amorphous Se₀.₈₁S₀.₁Ge₀.₀₉ by r2SCAN+rVV10 (remark: a learned potential made the glass) → ⟨Z*⟩ of Ge 2.40 e, ⟨Z*⟩ of S -0.75 e, ⟨Z*⟩ of Se -0.18 e